Simulation summary

We ran r2SCAN meta-GGA on the (107) surface of Ga$_2$AuIr$_8$Ta$_9$Si$_7$ (I$\bar{4}$m2) (remark: may be polar) and found that its E$_{surf}$ is 2.4 J m⁻².
We ran Boltzmann equation in r2SCAN+U on TiCu$_2$O$_4$ (I4$_1$/amd) (temperature: 300) and found that its r2SCAN+U BTE mode-averaged phonon linewidth normalized by frequency at room temperature is 1.59 % and its off-diagonal share of the phonon thermal conductivity at room temperature in an r2SCAN+U BTE calculation is 4.01 %.